## As7Cu4NP4 (space group P1, triclinic)
PBEsol results
energy of mixing from CuPN2 and CuPAs2 in the I-42d structure: 87.82 meV/atom